1. Cd₇SeSTe₅ (Cm, monoclinic): Stillinger-Weber (force field) shear modulus (VRH average) 23.03 GPa, aggregate Young's modulus Y (VRH) 59.25 GPa, Voigt-Reuss-Hill Poisson ratio ν$_{VRH}$ 0.286, v$_L$ (polycrystal) 3.653 km/s, isotropic aggregate V$_S$ 1.999 km/s, θ$_D$ from the mean sound velocity 209.9 K
2. tetragonal TaF$_5$ (No. 87): DFT (LDA) shear modulus (VRH average) 29.05 GPa, aggregate Young's modulus Y (VRH) 71.22 GPa, single-crystal elastic constant C11 38.80 GPa, single-crystal elastic constant C12 21.37 GPa, single-crystal elastic constant C13 10.92 GPa